When the (110) surface of TiIr4Al5 (space group P4/mmm) (8.3 Å film) is calculated with rev-vdW-DF2, the work function is 5.1 eV.
When a GeSi$_{2}$Ti$_{2}$V(1 0 0) slab (space group Cmmm, orthorhombic) (10.6 Å thin film) is calculated with DFT (r2SCAN), the work function is 4.1 eV.
When the (10-10) surface of HfNi3Ge2 (space group P63/mmc) (7.0 Å film) is calculated with DFT (r2SCAN), the work function is 4.7 eV.
When a CoGeSiTi(1 0 0) slab (space group Pmn2$_{1}$, orthorhombic) (7.6 Å thin film) is calculated with DFT (r2SCAN), the work function is 4.5 eV.
When a (110) film of HfFeRhAl (about 9 Å thick, with Ga for the outermost Al) is calculated with DFT-PBEsol, the work function is 4.4 eV.
We ran DFT (r2SCAN) on a C$_{2}$Nb$_{3}$(0001) slab (space group R$\bar{3}$c, rhombohedral) (15.0 Å thin film) and found that its work function is 4.7 eV.
When a NpTe(1 1 0) slab (space group Pm$\bar{3}$m, cubic) (7.8 Å thin film) is calculated with DFT-PBEsol, the work function is 3.2 eV.
When a CoGeV(1 0 0) slab (space group Pnma, orthorhombic) (8.9 Å thin film) is calculated with DFT-PBEsol, the work function is 4.0 eV.
When a SSc$_{2}$Te(11$\bar{2}$0) slab (space group P6$_{3}$/mmc, hexagonal) (5.7 Å thin film) is calculated with r2SCAN+SOC, the work function is 3.2 eV.
When an AlFe$_{2}$(0001) slab (space group P$\bar{3}$m1, trigonal) (5.1 Å thin film) is calculated with hybrid DFT (HSE06), the work function is 4.3 eV.
When the (110) surface of La6Co2N (space group C2/m) (14.9 Å film) is calculated with DFT-PBEsol, the work function is 2.6 eV.
When a CeCoGe$_{3}$(1 0 0) slab (space group I4mm, tetragonal) (6.4 Å thin film) is calculated with DFT (r2SCAN) (remark: doubtful: the cell isn't fully relaxed), the work function is 4.0 eV.
We ran DFT (r2SCAN) on a GeY(0 0 1) slab (space group I4$_{1}$/amd, tetragonal) (10.6 Å thin film) and found that its work function is 2.6 eV.
We ran DFT-PBEsol on a (111) film of Cu3Sn (about 9 Å thick, with In for the outermost Sn) (remark: doubtful) and found that its work function is 4.6 eV.
We ran BEEF-vdW on an InLa$_{4}$Zn$_{2}$(10$\bar{1}$1) slab (space group R$\bar{3}$m, rhombohedral) (8.9 Å thin film) and found that its work function is 3.1 eV.
When a SiSn(0 0 1) slab (space group I2$_{1}$3, cubic) (14.3 Å film with H-terminated surfaces) is calculated with DFT (LDA), the work function is 4.3 eV.